Calculated properties

W (110), bare, reaction MoF6 → MoF5* + F* at a full inhibitor layer of butanethiol (bound by BuSH → C4H9S* + ½ H2; 6.1 per nm²), less one molecule per cell,, 1.48 nm² cell | r2SCAN+rVV10 (remark: an unconfirmed saddle; the inhibitors move aside, over an unknown barrier; the reference layer relaxed to a lower form) | TS bond length of the reacting Mo–F pair: 2.88 Å | TS bond length of the reacting F–W pair: 2.52 Å